First-principles data

* zinc-blende GaP in No. 216, vacant phosphorus site next to a zinc dopant on a gallium site (Va_P–Zn_Ga), charge +1, spin 1/2, about C3v symmetry, nucleus: P with 4 Ga at 2.32 to 2.39 Å, 2.32 Å from the atom with the most spin, mean of 6 alike: DD-PBE0 on HSE06 geometries (remark: this charge is never the stable one; the isotropic part lacks core polarization) isotropic ³¹P hyperfine coupling constant 4.18 MHz, b(³¹P) (A∥ = a + 2b) 3.70 MHz
* zinc-blende InP in No. 216, iron dopant on an indium site (Fe_In), charge -1, spin 2, about D2d symmetry, nucleus: P with 4 In at 2.56 to 2.57 Å, 6.42 Å from the atom with the most spin, mean of 4 alike: HSE06 hybrid DFT (remark: the isotropic part lacks core polarization) isotropic ³¹P hyperfine coupling constant 4.38 MHz, b(³¹P) (A∥ = a + 2b) 0.66 MHz